Calculated properties

a collision-limit estimate on ωB97M-V//PBE0-D3(BJ) run on gas-phase reaction B(GeH3)Cl2 → BCl2 + GeH3 (remark: not checked against measurements) finished: log10(k∞,max/s⁻¹) at 200 °C = -19.8, log10(k∞,max/s⁻¹) at 300 °C = -13.3, log10(k∞,max/s⁻¹) at 400 °C = -8.7
a collision-limit estimate on ωB97M(2)//PBE0-D3(BJ) run on gas-phase reaction ScCp2(nPr) → ScCp2 + nPr (remark: not checked against measurements) finished: log10(k∞,max/s⁻¹) at 200 °C = -8.1, log10(k∞,max/s⁻¹) at 300 °C = -3.1, log10(k∞,max/s⁻¹) at 400 °C = 0.4
a collision-limit estimate on ωB97M(2)//PBE0-D3(BJ) run on gas-phase reaction HfCp(NMe2)3 → HfCp(NMe2)2 + NMe2 (remark: not checked against measurements) finished: log10(k∞,max/s⁻¹) at 200 °C = -22.1, log10(k∞,max/s⁻¹) at 300 °C = -14.7, log10(k∞,max/s⁻¹) at 400 °C = -9.6
a collision-limit estimate on ωB97M-V//PBE0-D3(BJ) run on gas-phase reaction BiCl → Bi + Cl (remark: not checked against measurements; spin-orbit coupling is treated only roughly) finished: log10(k∞,max/s⁻¹) at 200 °C = -18.1, log10(k∞,max/s⁻¹) at 300 °C = -12.3, log10(k∞,max/s⁻¹) at 400 °C = -8.3
a collision-limit estimate on ωB97M(2)//PBE0-D3(BJ) run on gas-phase reaction AlMe2(NMe2) → AlMe(NMe2) + Me (remark: not checked against measurements) finished: log10(k∞,max/s⁻¹) at 200 °C = -20.9, log10(k∞,max/s⁻¹) at 300 °C = -14.0, log10(k∞,max/s⁻¹) at 400 °C = -9.2
a collision-limit estimate on ωB97M(2)//PBE0-D3(BJ) run on gas-phase reaction NH2F → NHF + H (remark: not checked against measurements) finished: log10(k∞,max/s⁻¹) at 200 °C = -24.9, log10(k∞,max/s⁻¹) at 300 °C = -17.6, log10(k∞,max/s⁻¹) at 400 °C = -12.5
a collision-limit estimate on ωB97M(2)//PBE0-D3(BJ) run on gas-phase reaction GeH3(OEt) → GeH3 + OEt (remark: not checked against measurements) finished: log10(k∞,max/s⁻¹) at 200 °C = -21.7, log10(k∞,max/s⁻¹) at 300 °C = -14.5, log10(k∞,max/s⁻¹) at 400 °C = -9.6
a collision-limit estimate on PBE0-D3(BJ) run on gas-phase reaction Li(C5Me5) → Li + C5Me5 (remark: not checked against measurements) finished: log10(k∞,max/s⁻¹) at 200 °C = -14.0, log10(k∞,max/s⁻¹) at 300 °C = -8.4, log10(k∞,max/s⁻¹) at 400 °C = -4.5
a collision-limit estimate on ωB97M(2)//PBE0-D3(BJ) run on gas-phase reaction Si(OMe)3(Me-amd) → Si(OMe)2(Me-amd) + OMe, Me-amd: N,N'-dimethylacetamidinato (remark: not checked against measurements) finished: log10(k∞,max/s⁻¹) at 200 °C = -31.6, log10(k∞,max/s⁻¹) at 300 °C = -22.7, log10(k∞,max/s⁻¹) at 400 °C = -16.4
a collision-limit estimate on PBE0-D3(BJ) run on gas-phase reaction WCl → W + Cl (remark: not checked against measurements; a ground state's spin is unsure) finished: log10(k∞,max/s⁻¹) at 200 °C = -30.1, log10(k∞,max/s⁻¹) at 300 °C = -22.3, log10(k∞,max/s⁻¹) at 400 °C = -16.9
a collision-limit estimate on CCSD(T)//PBE0-D3(BJ) run on gas-phase reaction TiF(OMe)3 → TiF(OMe)2 + OMe (remark: not checked against measurements) finished: log10(k∞,max/s⁻¹) at 200 °C = -24.6, log10(k∞,max/s⁻¹) at 300 °C = -16.8, log10(k∞,max/s⁻¹) at 400 °C = -11.3
a collision-limit estimate on r2SCAN-D4//PBE0-D3(BJ) run on gas-phase reaction BiH2(NHMe) → BiH2 + NHMe (remark: not checked against measurements) finished: log10(k∞,max/s⁻¹) at 200 °C = -0.5, log10(k∞,max/s⁻¹) at 300 °C = 2.8, log10(k∞,max/s⁻¹) at 400 °C = 5.0
a collision-limit estimate on r2SCAN-D4//PBE0-D3(BJ) run on gas-phase reaction SnF4(SMe2) → SnF4 + Me2S (remark: not checked against measurements) finished: log10(k∞,max/s⁻¹) at 200 °C = 6.2, log10(k∞,max/s⁻¹) at 300 °C = 8.2, log10(k∞,max/s⁻¹) at 400 °C = 9.6
a collision-limit estimate on ωB97M(2)//PBE0-D3(BJ) run on gas-phase reaction VI2 → VI + I (remark: not checked against measurements) finished: log10(k∞,max/s⁻¹) at 200 °C = -19.8, log10(k∞,max/s⁻¹) at 300 °C = -13.4, log10(k∞,max/s⁻¹) at 400 °C = -9.0
a collision-limit estimate on ωB97M-V//PBE0-D3(BJ) run on gas-phase reaction WCl5(NCO) → WCl5 + NCO (remark: not checked against measurements; spin-orbit coupling is treated only roughly) finished: log10(k∞,max/s⁻¹) at 200 °C = -5.0, log10(k∞,max/s⁻¹) at 300 °C = -0.8, log10(k∞,max/s⁻¹) at 400 °C = 2.1
a collision-limit estimate on ωB97M-V//PBE0-D3(BJ) run on gas-phase reaction AlCl2(NiPr2) → AlCl2 + NiPr2 (remark: not checked against measurements) finished: log10(k∞,max/s⁻¹) at 200 °C = -22.7, log10(k∞,max/s⁻¹) at 300 °C = -15.2, log10(k∞,max/s⁻¹) at 400 °C = -10.0
a collision-limit estimate on CCSD(T)//PBE0-D3(BJ) run on the gas-phase reaction TaMe4 → TaMe3 + Me (remark: not checked against measurements; a ground state's spin is unsure) finished: log10(k∞,max/s⁻¹) at 200 °C = -13.9, log10(k∞,max/s⁻¹) at 300 °C = -8.3, log10(k∞,max/s⁻¹) at 400 °C = -4.4
a collision-limit estimate on ωB97M-V//PBE0-D3(BJ) run on the gas-phase reaction Ir(nacnac)3 → Ir(nacnac)2 + nacnac, nacnac: N,N'-dimethyl-2,4-pentanediiminato (remark: not checked against measurements) finished: log10(k∞,max/s⁻¹) at 200 °C = -16.3, log10(k∞,max/s⁻¹) at 300 °C = -9.4, log10(k∞,max/s⁻¹) at 400 °C = -4.5
a collision-limit estimate on r2SCAN-D4//PBE0-D3(BJ) run on gas-phase reaction As(vinyl)Cl2 → AsCl2 + vinyl (remark: not checked against measurements) finished: log10(k∞,max/s⁻¹) at 200 °C = -10.7, log10(k∞,max/s⁻¹) at 300 °C = -5.5, log10(k∞,max/s⁻¹) at 400 °C = -1.9
a collision-limit estimate on r2SCAN-D4//PBE0-D3(BJ) run on gas-phase reaction Cu(nacnac)(PF3) → Cu(nacnac) + PF3, nacnac: N,N'-dimethyl-2,4-pentanediiminato (remark: not checked against measurements) finished: log10(k∞,max/s⁻¹) at 200 °C = 1.2, log10(k∞,max/s⁻¹) at 300 °C = 4.2, log10(k∞,max/s⁻¹) at 400 °C = 6.3
a collision-limit estimate on PBE0-D3(BJ) run on the gas-phase reaction ZrI(NMe2)3 → Zr(NMe2)3 + I (remark: not checked against measurements) finished: log10(k∞,max/s⁻¹) at 200 °C = -25.5, log10(k∞,max/s⁻¹) at 300 °C = -18.1, log10(k∞,max/s⁻¹) at 400 °C = -12.9
a collision-limit estimate on CCSD(T)//PBE0-D3(BJ) run on gas-phase reaction CrF4 → CrF3 + F (remark: not checked against measurements) finished: log10(k∞,max/s⁻¹) at 200 °C = -21.9, log10(k∞,max/s⁻¹) at 300 °C = -15.0, log10(k∞,max/s⁻¹) at 400 °C = -10.2
a collision-limit estimate on CCSD(T)//PBE0-D3(BJ) run on gas-phase reaction MoO(NH2)4 → MoO(NH2)3 + NH2 (remark: not checked against measurements) finished: log10(k∞,max/s⁻¹) at 200 °C = -4.5, log10(k∞,max/s⁻¹) at 300 °C = -0.3, log10(k∞,max/s⁻¹) at 400 °C = 2.6
a collision-limit estimate on ωB97M-V//PBE0-D3(BJ) run on gas-phase reaction Ni(CO)3(thf) → Ni(CO)3 + THF, thf: tetrahydrofuran (remark: not checked against measurements; at the collision or kT/h limit) finished: log10(k∞,max/s⁻¹) at 200 °C = 13.0, log10(k∞,max/s⁻¹) at 300 °C = 13.1, log10(k∞,max/s⁻¹) at 400 °C = 13.1
a collision-limit estimate on CCSD(T)//PBE0-D3(BJ) run on the gas-phase reaction Ge(mmp)2 → Ge(mmp) + mmp, mmp: 1-methoxy-2-methyl-2-propoxo (remark: not checked against measurements) finished: log10(k∞,max/s⁻¹) at 200 °C = -24.0, log10(k∞,max/s⁻¹) at 300 °C = -16.0, log10(k∞,max/s⁻¹) at 400 °C = -10.4
a collision-limit estimate on PBE0-D3(BJ) run on gas-phase reaction GeH3(NiPr2) → GeH3 + NiPr2 (remark: not checked against measurements) finished: log10(k∞,max/s⁻¹) at 200 °C = -11.2, log10(k∞,max/s⁻¹) at 300 °C = -5.9, log10(k∞,max/s⁻¹) at 400 °C = -2.3
a collision-limit estimate on ωB97M(2)//PBE0-D3(BJ) run on the gas-phase reaction InCl2(NMe2) → InCl2 + NMe2 (remark: not checked against measurements) finished: log10(k∞,max/s⁻¹) at 200 °C = -7.1, log10(k∞,max/s⁻¹) at 300 °C = -2.4, log10(k∞,max/s⁻¹) at 400 °C = 0.9
a collision-limit estimate on PBE0-D3(BJ) run on gas-phase reaction MoCp(CO)2(NO) → MoCp(CO)(NO) + CO (remark: not checked against measurements; a ground state's spin is unsure) finished: log10(k∞,max/s⁻¹) at 200 °C = -7.0, log10(k∞,max/s⁻¹) at 300 °C = -2.6, log10(k∞,max/s⁻¹) at 400 °C = 0.5
a collision-limit estimate on PBE0-D3(BJ) run on gas-phase reaction [MgPh2]2 → 2 MgPh2 (remark: not checked against measurements) finished: log10(k∞,max/s⁻¹) at 200 °C = 3.0, log10(k∞,max/s⁻¹) at 300 °C = 5.9, log10(k∞,max/s⁻¹) at 400 °C = 8.0
a collision-limit estimate on PBE0-D3(BJ) run on gas-phase reaction ZrMe → Zr + Me (remark: not checked against measurements; a ground state's spin is unsure; spin-orbit coupling is treated only roughly) finished: log10(k∞,max/s⁻¹) at 200 °C = -13.3, log10(k∞,max/s⁻¹) at 300 °C = -8.2, log10(k∞,max/s⁻¹) at 400 °C = -4.7
a collision-limit estimate on ωB97M(2)//PBE0-D3(BJ) run on gas-phase reaction ZnH(NMe2) → Zn(NMe2) + H (remark: not checked against measurements) finished: log10(k∞,max/s⁻¹) at 200 °C = -21.2, log10(k∞,max/s⁻¹) at 300 °C = -14.5, log10(k∞,max/s⁻¹) at 400 °C = -9.9
a collision-limit estimate on ωB97M-V//PBE0-D3(BJ) run on gas-phase reaction TaI3 → TaI2 + I (remark: not checked against measurements; a ground state's spin is unsure) finished: log10(k∞,max/s⁻¹) at 200 °C = -18.7, log10(k∞,max/s⁻¹) at 300 °C = -12.7, log10(k∞,max/s⁻¹) at 400 °C = -8.5